Within SCAN+rVV10, MgHf4InC2 [P-6m2, hexagonal] (remark: doubtful: it includes the strain energy of another functional's geometry) is found to have a formation energy of -0.69 eV per atom. Pb4SSeTe2 [P3m1] (on the lattice of Hg4SSeTe2) was studied in SevenNet-l3i5 (machine-learned potential) (remark: without LO-TO splitting), where its highest zone-center phonon equals 227 cm⁻¹. ZnO [P63mc] (+0.5% biaxial strain in the (11-20) plane) was studied in r²SCAN0, where its calculated band gap equals 3.45 eV. When unstrained ZnO (wurtzite, P63mc) is measured, the band gap is 3.2 eV. Within SevenNet-l3i5 (machine-learned potential), SrZnO2 [R-3m, rhombohedral] (remark: without LO-TO splitting) is found to have a highest zone-center phonon of 780 cm⁻¹. Within optB88-vdW, HgGa2PbBr4 [C2/m, monoclinic] is found to have a calculated smallest direct gap of 2.150 eV. Within PET-OMat-S (machine-learned potential), Nb2Ge3 [I4/mmm] is found to have a formation energy of -0.19 eV per atom. diamond (C) (+2.4% [111] uniaxial strain) was studied in DFT (r2SCAN), where its lattice constant a equals 3.590 Å, its density equals 3.451 g/cm³, its mean distance to the nearest neighbour equals 1.546 Å, its shortest distance from C to its first shell of neighbours equals 1.546 Å, its longest distance from C to its first shell of neighbours equals 1.580 Å and its mean transverse strain equals -0.100 %. When unstrained C (diamond, Fd-3m) is measured, a = 3.56 Å and the density is 3.52 g/cm³ (natural). Ti5Si [Cmmm] was studied in r²SCAN+SOC, where its volume equals 16.1 Å³ per atom. Within optPBE-vdW, ordered Al0.25In0.75Se2 [Cm, monoclinic] (remark: doubtful: it includes the strain energy of another functional's geometry) is found to have a formation energy of -0.41 eV per atom. LaCuAl2Ga [I4mm] (-1.5% biaxial strain in the (001) plane) was studied in DFT (PBEsol), where its density of states within about 0.2 eV of the Fermi level equals 0.276 states/eV per atom, its energy relative to the unstrained cell equals 3.527 meV/atom and its mean in-plane stress, positive in tension equals -1.985 GPa. Ba3BN3 [P4/mmm] was studied in rev-vdW-DF2, where its calculated band gap equals 0.45 eV. Within DFT (r2SCAN), Co2Zn2Ge [P-3m1, trigonal] (-2.4% [11-20] uniaxial strain) is found to have a mean transverse strain of 0.831 %. Within DFT-LDA, SnSe2 [P63/mmc, hexagonal] is found to have a reflectance at 589 nm of 36.07 %, a refractive index at 589 nm of 2.110, a refractive index at 193 nm of 0.876 and an extinction coefficient at 193 nm of 2.259. In experiments on SnSe2 (P-3m1), the refractive index is 2.88 (at 589 nm, least principal value). Within PET-MAD-S 1.6 (machine-learned potential), Nb2V2CN3 [P3m1, trigonal] is found to have a lowest optical phonon at the zone centre (negative if imaginary) of 114.3 cm⁻¹. WC-type HfS (-2.4% isotropic strain within the (11-20) plane) was studied in DFT (r2SCAN), where its density of states within about 0.2 eV of the Fermi level equals 0.056 states/eV per atom, its energy relative to the unstrained cell equals 18.84 meV/atom and its mean in-plane stress, positive in tension equals -7.648 GPa. Ta5W [P2/m, monoclinic] was studied in DFT (PBEsol), where its density of states within about 0.4 eV of the Fermi level equals 1.120 states/eV per atom and its highest zone-centre vibration of the computed cell equals 179.8 cm⁻¹.